Within MACE-MPA-0 (machine-learned potential), GaAlSb2 (Cm) is found to have a bulk modulus K of 43 GPa. TiPdCdZn (Pmm2) was studied in PET-MAD-S 1.6 (machine-learned potential), where its bulk modulus K equals 110 GPa. Ta8Co3Ni (P422) was studied in PET-OMat-S (machine-learned potential), where its bulk modulus K equals 210 GPa. Within MACE-MPA-0+D3(BJ) (machine-learned potential), Hf2AsO2Cl (P21) is found to have a bulk modulus K of 124 GPa. Within CHGNet 0.3.0 (machine-learned potential), rock salt HfN (Fm-3m) is found to have a bulk modulus K of 248 GPa. When it is measured, the bulk modulus is 260 GPa. Within PET-MAD-S 1.6 (machine-learned potential), TiNbSi4 (F222) is found to have a bulk modulus K of 147 GPa. Within MACE-MPA-0 (machine-learned potential), NbWC (P3m1) is found to have a bulk modulus K of 244 GPa. HfSn2GeO8 (Imm2) was studied in SevenNet-l3i5 (machine-learned potential), where its bulk modulus K equals 188 GPa. Y4S5O (P21212) was studied in PBEsol, where its bulk modulus K equals 74 GPa. Within PBEsol, BeTiNi2 (P4/mmm) is found to have a bulk modulus K of 183 GPa. Zr3InN4 (Pm-3m) was studied in PBE, where its bulk modulus K equals 208 GPa. CdHgSeTe (P3m1) was studied in PET-MAD-S 1.6 (machine-learned potential), where its bulk modulus K equals 42 GPa. In3P2Sb (P3m1) was studied in PBEsol, where its bulk modulus K equals 56 GPa. Within PET-OMAD-S (machine-learned potential), In5GaAl3Sb3As6 (P31m) is found to have a bulk modulus K of 53 GPa. L12 Pd3Pt was studied in PBE, where its bulk modulus K equals 189 GPa. Ti2TaW3 (P3m1) was studied in PET-OMAD-S (machine-learned potential), where its bulk modulus K equals 198 GPa. Within SevenNet-l3i5 (machine-learned potential), AlN (F-43m) is found to have a bulk modulus K of 205 GPa. Measurements on AlN (P63mc) find a bulk modulus of 201 GPa (ceramic, hot pressed, 1% porosity). Within SevenNet-0 (machine-learned potential), Hf4Ta3NbRe4 (P2/m) is found to have a bulk modulus K of 195 GPa. Au5CuSn6 (R-3) was studied in SevenNet-l3i5 (machine-learned potential), where its bulk modulus K equals 71 GPa. Within PBE, Li2TaNbO6 (R-3) is found to have a bulk modulus K of 143 GPa. AuCuSnBi (P3m1) was studied in PET-OMat-S (machine-learned potential), where its bulk modulus K equals 70 GPa. hexagonal WO3 (P6/mmm) was studied in SevenNet-l3i5 (machine-learned potential), where its bulk modulus K equals 163 GPa. As measured, WO3 (P21/c) has a bulk modulus of 27 GPa. Within MACE-MPA-0 (machine-learned potential), Sc2Ga3AlN6 (Cm) is found to have a bulk modulus K of 138 GPa. Within Stillinger-Weber (force field), ZnHg3Cd4Te8 (C2) is found to have a bulk modulus K of 44 GPa.